Simulation summary

SiHF3(a) → SiF3(a) + H(a) on the Rh(111) facet was studied in RPBE//rev-vdW-DF2 (remark: not checked against measurements), where its ΔE of reaction with adsorbates at infinite separation equals -1.06 eV. The reaction SiH2Cl* → SiHCl* + H* (decomposition of an adsorbed fragment; the group's H moves to a surface Si atom that is three or more bonds from its site, and its Si atom bonds to a surface Si atom that is two bonds from its site) at the two atoms of one dimer (Si-SiH2Cl and Si-Cl) on otherwise clean Si(001)-2×1 under −1.5% in-plane strain (2.29 nm² slab cell) was studied in RPBE//r²SCAN+rVV10 (remark: not checked against measurements), where its energy of the products relative to the reactants equals -0.67 eV. The reaction O-[C5H15N2Si]* + Hf(NMe2)4 → O-Hf(NMe2)3* + [C5H15N2Si]NMe2 (Hf(NMe2)4 = tetrakis(dimethylamido)hafnium) at a full inhibitor layer of tris(dimethylamino)(methyl)silane (bound by SiMe(NMe2)3 + H* → SiC5H15N2* + C2H7N; 1.4 per nm²) on OH-terminated amorphous SiO2 (4.1 OH nm⁻²) (lateral cell area: 1.45 nm²) was studied in rev-vdW-DF2//r²SCAN+rVV10 (remark: not checked against measurements; one patch of a glass that a learned potential made; the separated products may be too high; the slab has a lower form), where its ΔE_rxn (separated reactants → separated products) equals -0.15 eV. The etch step *MoO2Cl + *Cl → MoO2Cl2(g) (the Mo is an adatom, and takes Cl from the terrace) on Mo(110) with 5.4 Cl/nm² on the terrace (lateral cell area of 1.12 nm²) was studied in RPBE//r²SCAN+rVV10 (remark: not checked against measurements; the initial surface has a lower form), where its energy of reaction with the products at infinite separation equals 1.99 eV and its ΔE to the adsorbed final state, prior to desorption equals -0.27 eV. Within r²SCAN+rVV10, the etch step *NbOF + *F → NbOF2(g) (the Nb is an adatom, and takes F from the terrace) on Nb(110) with 7.3 F/nm² on the terrace (lateral cell area of 1.23 nm²) (remark: not checked against measurements; the open-shell product is less sure) is found to have an energy of reaction with the products at infinite separation of 4.59 eV and a product desorption energy of 4.05 eV. The reaction O-H* + IiPr → O* and (IiPr·H)* (IiPr = 1,3-diisopropylimidazol-2-ylidene) on OH-terminated amorphous Al2O3 (7.2 OH nm⁻²) (lateral cell area: 2.22 nm²) was studied in rev-vdW-DF2//r²SCAN+rVV10 (remark: not checked against measurements; one patch of a glass that a learned potential made; the path is probably at a poor site; the slab has a lower form), where its ΔE, separated reactants → adsorbed products equals -1.76 eV. The etch step Br2(g) → Br (on 1 Ge) + Br (on 1 Si) (Br2 breaking its Br-Br bond) on bare Si0.5Ge0.5(100), with buckled dimers (p(2×2)) (periodic slab with a lateral area of 1.22 nm²) was studied in HSE06-D3(BJ)//r²SCAN+rVV10 (remark: not checked against measurements; one random arrangement of the alloy), where its energy of reaction (infinitely separated reactants to product) equals -4.48 eV. Within RPBE//rev-vdW-DF2, the reaction CH3NH* → CH3* + NH* on Al/Co-terminated CoAl(110) (remark: not checked against measurements) is found to have a ΔE of reaction with adsorbates at infinite separation of -0.44 eV.